DFT results

Formula; System; Method; Remark; Result
reaction Ni(Me-amd)2* → Ni(Me-amd)* + Me-amd* on Al/Ni-terminated NiAl(110) precovered with 2.4 Me-amd per nm²; 1.64 nm² cell, Me-amd: N,N'-dimethylacetamidinate; rev-vdW-DF2; "this method missed its lab check on clean surfaces' barriers; the barrier may be far too high, as the path may not begin at the reactant's lowest pose; the saddle has no imaginary mode on a rigid slab; any barrier to entering the layer is left out"; E_TS − E(gas-phase reactant) -1.07 eV
reaction Rh(MeCp)(chd)* → Rh(chd)* + (MeCp)* on Rh(211) precovered with 7.3 CO per nm²; 1.78 nm² cell, chd: 1,3-cyclohexadiene; RPBE//rev-vdW-DF2; -; E_TS − E(gas-phase reactant) 2.67 eV
reaction Ti(CH3CH(CH3)O)4* → Ti(CH3CH(CH3)O)3(CH3C(CH3)O)* + H* on Si-terminated C54-TiSi2(111) precovered with 2.8 CH3CH(CH3)O per nm²; 1.82 nm² cell; RPBE//rev-vdW-DF2; "the surface itself rearranges; the search may have missed a lower arrangement of the layer"; E_TS − E(gas-phase reactant) 2.79 eV
the reaction NiCp(NO)* → Ni(NO)* + (Cp)* on Si-terminated NiSi2(111) precovered with 5.2 CH3 per nm²; 1.15 nm² cell; RPBE//rev-vdW-DF2; -; "E_TS − E(gas-phase reactant) 2.04 eV; transition-state destabilization relative to the clean surface, both energies referenced to the gas (positive = less stable) 2.06 eV"
reaction Ir(CH2CHCHCH2)(Cp)* → Ir(cyclo[CCHCHCHCH])(CH2CHCHCH2)* + H* on Ir(111) precovered with 7.4 O per nm²; 1.61 nm² cell; RPBE//rev-vdW-DF2; any barrier to entering the layer is left out; E_TS − E(gas-phase reactant) 1.00 eV
step CH3CH(CH3)OH* → CH3C(CH3)OH* + H* on COD-precovered Ru(0001) (1.3 COD/nm²); 1.59 nm² cell, cod: 1,5-cyclooctadiene; RPBE//rev-vdW-DF2; any barrier to entering the layer is left out; E_TS − E(gas-phase reactant) 1.33 eV
decomposition of NH3* to NH2* + H* on Ru/Si-terminated RuSi(110) in the CsCl structure type, preloaded with 6.2 N/nm²; 0.97 nm² cell; rev-vdW-DF2; "this method missed its lab check on clean surfaces' barriers; the surface itself rearranges; any barrier to entering the layer is left out"; E_TS − E(gas-phase reactant) 0.06 eV
SiH2I2* → SiH2I* + I* elementary reaction on Si-terminated Mo3Si ((110) facet) with an I precoverage of 5.9 per nm²; 1.35 nm² cell; RPBE//rev-vdW-DF2; "any barrier to entering the layer is left out; only an estimate, as no saddle converged"; E_TS − E(gas-phase reactant) 2.88 eV
Cl transfer to the surface (SiH3Cl* → SiH3* + Cl*) on the Si-terminated (112) slab of tetragonal WSi2 with a preadsorbed F layer of 16.9 atoms nm⁻²; 1.24 nm² cell; rev-vdW-DF2; "this method missed its lab check on clean surfaces' barriers; the layer has a lower arrangement that the search missed; the surface itself rearranges; the layer rearranges into a higher form than its reference, and a lower one may exist; may include a further rebuilding of the surface"; E_TS − E(gas-phase reactant) 3.88 eV
Si2H6* → 2 SiH3* on Cp-precovered Mo(110) (2.3 Cp/nm²); 1.75 nm² cell; r2SCAN+rVV10//rev-vdW-DF2; "the same calculation in rev-vdW-DF2 missed its lab check on clean surfaces' barriers; the path may rise further; any barrier to entering the layer is left out; only an estimate, as no saddle converged; the top lies below the separated reactants or products"; E_TS − E(gas-phase reactant) -0.49 eV
the reaction SiH3CH3* → SiH2CH3* + H* on Co/Si-terminated CoSi(100) precovered with 3.2 Me-amd per nm²; 1.56 nm² cell, Me-amd: N,N'-dimethylacetamidinate; rev-vdW-DF2; "this method missed its lab check on clean surfaces' barriers; the layer has a lower arrangement that the search missed"; E_TS − E(gas-phase reactant) 0.13 eV
H loss from SiH3CH3* to give SiH2CH3* and H* on the Si-terminated (111) facet of CoSi2 already carrying 9.9 Cl adatoms per nm²; 1.12 nm² cell; optB88-vdW//rev-vdW-DF2; "the same calculation in rev-vdW-DF2 missed its lab check on clean surfaces' barriers; the layer has a lower arrangement that the search missed; the surface itself rearranges; the layer rearranges into a higher form than its reference, and a lower one may exist; may include a further rebuilding of the surface"; E_TS − E(gas-phase reactant) 2.19 eV
TaCl5* → TaCl4* + Cl* on Si-terminated TaSi2(10-12) with 11.8 Si/nm² preadsorbed; 1.53 nm² cell; rev-vdW-DF2; this method missed its lab check on clean surfaces' barriers; "E_TS − E(gas-phase reactant) -1.21 eV; transition-state destabilization relative to the clean surface, both energies referenced to the gas (positive = less stable) 0.32 eV"
reaction Cu(P(CH3)3)(acac)* → Cu(acac)* + P(CH3)3* on Al-terminated θ-CuAl2(001) precovered with 5.5 C2H5 per nm²; 1.83 nm² cell, acac: acetylacetonate; rev-vdW-DF2; "this method missed its lab check on clean surfaces' barriers; the surface itself rearranges; the layer rearranges into a higher form than its reference, and a lower one may exist; a lower path, on which other bonds change too, may exist; any barrier to entering the layer is left out"; E_TS − E(gas-phase reactant) -0.11 eV
decomposition SiBr3N(CH3)2* → N(CH3)2* + SiBr3* on MoSi2(110) (tetragonal, Mo/Si-terminated); -; optB88-vdW//rev-vdW-DF2; "the same calculation in rev-vdW-DF2 missed its lab check; only an estimate, as no saddle converged"; E_TS − E(gas-phase reactant) -1.32 eV
the reaction Ni(CH2CHCH2)2* → Ni(CH2CHCH2)(CH2CCH2)* + H* on Ni-terminated δ-Ni2Si(100) (axes b < a < c) precovered with 13.4 Si per nm²; 1.05 nm² cell; r2SCAN+rVV10//rev-vdW-DF2; "the same calculation in rev-vdW-DF2 missed its lab check on clean surfaces' barriers; the barrier may be far too high, as the path may not begin at the reactant's lowest pose; the surface itself rearranges; DFT didn't follow the whole path"; E_TS − E(gas-phase reactant) -1.58 eV